Within optB88-vdW//rev-vdW-DF2, PF* dissociation to F* and P* on the Rh(211) surface (remark: the same calculation in rev-vdW-DF2 missed its lab check) is found to have an Ea from the adsorbed reactant of 0.87 eV. the TaN(10-11) surface reaction Ta(NH)F2* → Ta(NH)F* + F* (ε phase, N-terminated slab) was studied in optB88-vdW//rev-vdW-DF2 (remark: the same calculation in rev-vdW-DF2 missed its lab check; an earlier saddle may be higher), where its Ea from the adsorbed reactant equals 0.66 eV. Within optB88-vdW//rev-vdW-DF2, the reaction BH2* → BH* + H* on Ru(10-15) (remark: the same calculation in rev-vdW-DF2 missed its lab check) is found to have an Ea from the adsorbed reactant of 0.17 eV. Within rev-vdW-DF2, Al(CH3)3* dissociation into Al(CH3)2* and CH3* on Cu(111) (remark: this method missed its lab check; only an estimate, as no saddle converged) is found to have an Ea from the adsorbed reactant of 0.23 eV and an energy of the activated complex relative to the reactant in the gas phase of -0.55 eV. Within r2SCAN+rVV10//rev-vdW-DF2, the reaction cyclo[C(CH2CH3)(SiI2)CHCHCHCH]* → (EtCp)* + SiI2* on Si-terminated CoSi2(111) (remark: the same calculation in rev-vdW-DF2 missed its lab check) is found to have an Ea from the adsorbed reactant of 0.72 eV. Within rev-vdW-DF2, dissociation of adsorbed CH3N(CH2)CHCN(CH2)CH3 into adsorbed CH3N(CH2)CCHN(CH2)CH2 and an adsorbed H atom on Ni-terminated δ-Ni2Si(100) (axes b < a < c) (remark: this method missed its lab check; the barrier may be too low, as DFT didn't follow the whole path) is found to have an Ea from the adsorbed reactant of 0.99 eV. the reaction Co(cyclo[C(CHCH3)CHCHCHCH])* → Co* + cyclo[C(CHCH3)CHCHCHCH]* on Al/Co-terminated CoAl(110) was studied in optB88-vdW//rev-vdW-DF2 (remark: the same calculation in rev-vdW-DF2 missed its lab check; the program warned about an electronic state; the barrier may be far too high, as the path may not begin at the reactant's lowest pose), where its Ea from the adsorbed reactant equals 0.88 eV. Within rev-vdW-DF2, bond scission in SiCl2CH3* yielding SiClCH3* + Cl* on hexagonal MoSi2(10-11) terminated by Si atoms (remark: this method missed its lab check) is found to have an Ea from the adsorbed reactant of 0.16 eV. the reaction CH3CH* → CH3* + CH* on Si-terminated NbSi2(10-12) was studied in optB88-vdW//rev-vdW-DF2 (remark: the same calculation in rev-vdW-DF2 missed its lab check), where its Ea from the adsorbed reactant equals 1.79 eV. Within optB88-vdW//rev-vdW-DF2, the reaction CH2OH* → CH2* + OH* on Al/Ir-terminated IrAl(110) (remark: the same calculation in rev-vdW-DF2 missed its lab check) is found to have an Ea from the adsorbed reactant of 0.42 eV. Within RPBE//rev-vdW-DF2, splitting of CH3C(CH)NC(CH3)N* into CH3C(CH)N* + CH3CN* on the mixed aluminum/nickel-terminated NiAl(110) surface is found to have an Ea from the adsorbed reactant of 1.50 eV. Within rev-vdW-DF2, scission of surface-bound AlH(CH3)2 into surface-bound AlH(CH3) and CH3 on the Al termination of θ-CuAl2(001) (remark: this method missed its lab check) is found to have an Ea from the adsorbed reactant of 0.17 eV and an energy of the activated complex relative to the reactant in the gas phase of -1.36 eV. Within RPBE//rev-vdW-DF2, the reaction CoH* → Co* + H* on Co(0001) (remark: the saddle is mainly another motion than the bond's breaking) is found to have an Ea from the adsorbed reactant of 0.05 eV. Within rev-vdW-DF2, the reaction MoHO2I* → MoO2I* + H* on Mo(110) (remark: this method missed its lab check) is found to have an Ea from the adsorbed reactant of 0.38 eV. the reaction Ru(cyclo[CCHCHCHCHCH])(chd)* → Ru(chd)* + cyclo[CCHCHCHCHCH]* on Al-terminated RuAl(100) (chd: 1,3-cyclohexadiene) was studied in optB88-vdW//rev-vdW-DF2 (remark: the same calculation in rev-vdW-DF2 missed its lab check; the saddle has no imaginary mode on a rigid slab), where its Ea from the adsorbed reactant equals 0.87 eV. the elementary step CHCCH* → CHC* + CH* on Si-terminated IrSi(011) (b < a < c setting) was studied in rev-vdW-DF2 (remark: this method missed its lab check), where its Ea from the adsorbed reactant equals 1.97 eV. the dissociation of adsorbed CH3C(O)O into adsorbed CH2C(O)O and H on Ir(111) was studied in RPBE//rev-vdW-DF2, where its Ea from the adsorbed reactant equals 1.68 eV. SiH2Cl* dissociation to SiH2* + Cl* on Si-terminated RhSi(011), a MnP-type structure indexed with b < a < c was studied in rev-vdW-DF2 (remark: this method missed its lab check), where its Ea from the adsorbed reactant equals 0.10 eV. Within RPBE//rev-vdW-DF2, CHNH(ads) → CNH(ads) + H(ads) on Ti5Si3(0001) with mixed Si/Ti termination (remark: its magnetic state may differ from rev-vdW-DF2's; the program warned about an electronic state; the barrier may be too low, as DFT didn't follow the whole path) is found to have an Ea from the adsorbed reactant of 1.11 eV. Within r2SCAN+rVV10//rev-vdW-DF2, splitting of CHCHC* into CHC* and CH* on Al-terminated γ-TiAl(110) (remark: the same calculation in rev-vdW-DF2 missed its lab check; the slab's lower magnetic state isn't used) is found to have an Ea from the adsorbed reactant of 0.45 eV. the reaction SiClN(CH3)2* → SiN(CH3)2* + Cl* on Si-terminated C49-TiSi2(021) (axes a < c < b) was studied in RPBE//rev-vdW-DF2, where its Ea from the adsorbed reactant equals 0.58 eV. Within RPBE//rev-vdW-DF2, the reaction CHCHC* → CHC* + CH* on Si-terminated TiSi(210) (axes b < c < a) is found to have an Ea from the adsorbed reactant of 1.38 eV. Ti(N(CH3)2)3* → Ti(N(CH3)2)2* + N(CH3)2* on the Al-terminated Al3Ti(110) surface was studied in r2SCAN+rVV10//rev-vdW-DF2 (remark: the same calculation in rev-vdW-DF2 missed its lab check; the program warned about an electronic state), where its Ea from the adsorbed reactant equals 1.05 eV. Within r2SCAN+rVV10//rev-vdW-DF2, the surface reaction chain-C6(ads) → CCCC(ads) + C2(ads) on the (111) surface of NiSi terminated by Ni and Si (chain-C6: a chain of bare carbon atoms) (remark: the same calculation in rev-vdW-DF2 missed its lab check; the surface itself rearranges; the saddle has no imaginary mode on a rigid slab; the barrier may be too low, as DFT didn't follow the whole path) is found to have an Ea from the adsorbed reactant of 1.41 eV. Within r2SCAN+rVV10//rev-vdW-DF2, surface decomposition of SiFN(CH3)2* to SiN(CH3)2* + F* on the Si termination of TaSi2(10-12) (remark: the same calculation in rev-vdW-DF2 missed its lab check) is found to have an Ea from the adsorbed reactant of 1.11 eV. Within RPBE//rev-vdW-DF2, MoO(NH)(OH)Cl* dissociation to MoO(NH)Cl* + OH* on β-Mo2N(001) (Mo/N termination) is found to have an Ea from the adsorbed reactant of 0.92 eV. the reaction AlBr3* → AlBr2* + Br* on Al/Sc-terminated Al3Sc(111) was studied in RPBE//rev-vdW-DF2, where its Ea from the adsorbed reactant equals 0.12 eV and its energy of the activated complex relative to the reactant in the gas phase equals -0.94 eV. Within optB88-vdW//rev-vdW-DF2, the dissociation of adsorbed AlF2 into adsorbed AlF and F on W(110) (remark: the same calculation in rev-vdW-DF2 missed its lab check) is found to have an Ea from the adsorbed reactant of 0.53 eV. the reaction Ti(N(CH3)2)2(NH3)* → Ti(N(CH3)2)2* + NH3* on N/Ti-terminated TiN(100) was studied in optB88-vdW//rev-vdW-DF2 (remark: the same calculation in rev-vdW-DF2 missed its lab check), where its Ea from the adsorbed reactant equals 0.55 eV. Within rev-vdW-DF2, the reaction CH3OH* → CH2OH* + H* on Al/Rh-terminated RhAl(110) (remark: this method missed its lab check) is found to have an Ea from the adsorbed reactant of 0.89 eV and an energy of the activated complex relative to the reactant in the gas phase of 0.19 eV.